Calculations on Sc₄Ga₂AlBN₈ (P1) with DFT (r2SCAN) (remark: doubtful: the cell and its end members may not have kept one structure) yield an E_mix (ref. Sc₂GaAlN₄ and Sc₂GaBN₄, both Cm) of 61.30 meV per atom.